First-principles data

Si3Ge (P-4m2) with Te on 4.17% of the Si sites (1.5×10²¹ cm⁻³), ordered alloy, periodic array of neutral dopants, site beside 2 Si and 2 Ge, at the undoped r2SCAN lattice, site symmetry mm2, no spin-orbit coupling / DFT (r2SCAN) (remark: not checked against measurements; another form is close in energy, and other methods may prefer it) / energy of the conduction valley at 0.33 of the way from Γ to Z relative to the band edge (undoped host): 0.189 eV / change on doping in the energy of the conduction valley at 0.33 of the way from Γ to Z relative to the band edge: -0.181 eV
heavily P-doped Si3Ge (P-4m2, doping level 1.5×10²¹ cm⁻³, 4.17% of Si replaced), ordered alloy, periodic array of neutral dopants, site beside 4 Si, at the undoped r2SCAN lattice, site symmetry -42m, no spin-orbit coupling / TASK on r2SCAN geometries (remark: not checked against measurements; another form is close in energy, and other methods may prefer it) / energy of the conduction valley at 0.33 of the way from Γ to Z relative to the band edge (undoped host): 0.254 eV / change on doping in the energy of the conduction valley at 0.33 of the way from Γ to Z relative to the band edge: -0.050 eV
B-doped Si3Ge (P-4m2, 6.25% of Ge sites substituted, 7.5×10²⁰ cm⁻³), ordered alloy, periodic dopants in charge state q = 0, undoped lattice parameters from r2SCAN, w/o SOC / LAK on r2SCAN geometries (remark: not checked against measurements) / energy of the conduction valley at 0.33 of the way from Γ to Z relative to the band edge (undoped host): 0.156 eV / change on doping in the energy of the conduction valley at 0.33 of the way from Γ to Z relative to the band edge: -0.019 eV
Bi-doped Si3Ge (P-4m2, 0.694% of Si sites substituted, 2.5×10²⁰ cm⁻³), ordered alloy, periodic array of neutral dopants, site beside 2 Si and 2 Ge, at the undoped r2SCAN lattice, site symmetry mm2, no spin-orbit coupling / LAK on r2SCAN geometries (remark: not checked against measurements; another form is close in energy, and other methods may prefer it) / energy of the conduction valley at 0.33 of the way from Γ to Z relative to the band edge (undoped host): 0.156 eV / change on doping in the energy of the conduction valley at 0.33 of the way from Γ to Z relative to the band edge: -0.023 eV
Si3Ge (P-4m2) with C on 2.08% of the Si sites (7.5×10²⁰ cm⁻³), ordered alloy, periodic array of neutral dopants, site beside 4 Si, at the undoped r2SCAN lattice, site symmetry -42m, no spin-orbit coupling / TASK on r2SCAN geometries (remark: not checked against measurements; another form is close in energy, and other methods may prefer it) / energy of the conduction valley at 0.33 of the way from Γ to Z relative to the band edge (undoped host): 0.254 eV / change on doping in the energy of the conduction valley at 0.33 of the way from Γ to Z relative to the band edge: 0.037 eV
Si3Ge (P-4m2) with Te on 2.08% of the Si sites (7.5×10²⁰ cm⁻³), ordered alloy, periodic array of neutral dopants, site beside 2 Si and 2 Ge, at the undoped r2SCAN lattice, site symmetry mm2, no spin-orbit coupling / HSE06 on r2SCAN geometries (remark: not checked against measurements; another form is close in energy, and other methods may prefer it) / energy of the conduction valley at 0.33 of the way from Γ to Z relative to the band edge (undoped host): 0.179 eV / change on doping in the energy of the conduction valley at 0.33 of the way from Γ to Z relative to the band edge: -0.103 eV
C-doped Si3Ge (P-4m2, 3.12% of Ge sites substituted, 3.8×10²⁰ cm⁻³), ordered alloy, periodic dopants in charge state q = 0, undoped lattice parameters from r2SCAN, w/o SOC / LAK on r2SCAN geometries (remark: not checked against measurements) / energy of the conduction valley at 0.33 of the way from Γ to Z relative to the band edge (undoped host): 0.156 eV / change on doping in the energy of the conduction valley at 0.33 of the way from Γ to Z relative to the band edge: 0.012 eV
Ga-doped Si3Ge (P-4m2, 3.12% of Ge sites substituted, 3.8×10²⁰ cm⁻³), ordered alloy, periodic dopants in charge state q = 0, undoped lattice parameters from r2SCAN, w/o SOC / TASK on r2SCAN geometries (remark: not checked against measurements) / energy of the conduction valley at 0.33 of the way from Γ to Z relative to the band edge (undoped host): 0.254 eV / change on doping in the energy of the conduction valley at 0.33 of the way from Γ to Z relative to the band edge: -0.007 eV
heavily indium-doped Si3Ge (P-4m2) with 4.17% silicon-site substitution (1.5×10²¹ cm⁻³), ordered alloy, periodic array of neutral dopants, site beside 2 Si and 2 Ge, at the undoped r2SCAN lattice, site symmetry mm2, no spin-orbit coupling / DFT (r2SCAN) (remark: not checked against measurements; another form is close in energy, and other methods may prefer it) / energy of the conduction valley at 0.33 of the way from Γ to Z relative to the band edge (undoped host): 0.189 eV / change on doping in the energy of the conduction valley at 0.33 of the way from Γ to Z relative to the band edge: 0.020 eV